Simulation summary

crystal  case  functional  zero-phonon line (ZPL) for electron capture at q = 0 [eV]  lattice reorganization energy λ (e⁻ capture, initial q = 0) [eV]  mean phonon energy of the q → q − 1 electron-capture transition with q = 0 [meV]  lower limit of the Huang-Rhys parameter for electron capture at q = 0  classical electron capture barrier ΔEb (initial charge 0) [eV]  PL peak position for radiative electron capture by the 0 charge state [eV]
ZnTe (zinc telluride)  tin replacing tellurium (Sn_{Te})  DD-RSH-CAM  1.60  0.35  18  19.4  1.12  1.25